First-principles data

Boltzmann equation in r2SCAN run on petedunnite (CaZnSi2O6) (C2/c) finished: off-diagonal share of the lattice thermal conductivity at room temperature from r2SCAN Boltzmann transport = 11.38 %, ratio of largest to smallest principal lattice thermal conductivity at room temperature from the phonon Boltzmann equation at the r²SCAN level = 2.05, smallest principal value of the lattice thermal conductivity tensor at room temperature from the Boltzmann transport equation with r²SCAN = 3.79 W/mK, mean fractional phonon linewidth ⟨Γ/ω⟩ at room temperature from r²SCAN = 2.0 %, directionally averaged lattice contribution to the thermal conductivity at room temperature (DFT, r2SCAN) = 5.25 W/mK
Boltzmann equation in r2SCAN run on Sc4C3 (I-43d, no. 220) finished: off-diagonal share of the lattice thermal conductivity at room temperature from r2SCAN Boltzmann transport = 7.00 %, ratio of largest to smallest principal lattice thermal conductivity at room temperature from the phonon Boltzmann equation at the r²SCAN level = 1.00, smallest principal value of the lattice thermal conductivity tensor at room temperature from the Boltzmann transport equation with r²SCAN = 10.55 W/mK, mean fractional phonon linewidth ⟨Γ/ω⟩ at room temperature from r²SCAN = 1.0 %, directionally averaged lattice contribution to the thermal conductivity at room temperature (DFT, r2SCAN) = 10.55 W/mK
Boltzmann equation in r2SCAN+D4 run on ordered GeSe0.5S0.5 (Pmc21, no. 26) finished: off-diagonal share of the lattice thermal conductivity at room temperature from r2SCAN Boltzmann transport = 2.00 %, average lattice thermal conductivity at room temperature from the Boltzmann transport equation with r2SCAN = 4.92 W/mK, mean relative phonon linewidth at room temperature (dispersion-corrected r2SCAN) = 1.2 %, smallest principal value of the lattice thermal conductivity tensor at room temperature from the Boltzmann transport equation with r²SCAN = 1.62 W/mK, lattice thermal conductivity anisotropy κ_max/κ_min at room temperature (dispersion-corrected r2SCAN) = 6
Boltzmann equation in r2SCAN+rVV10 run on Mg2Ga2TeS4 (P-3m1, no. 164) finished: off-diagonal share of the lattice thermal conductivity at room temperature from r2SCAN Boltzmann transport = 2.40 %, average phonon linewidth-to-frequency ratio at room temperature from the Boltzmann transport equation with r2SCAN = 1.99 %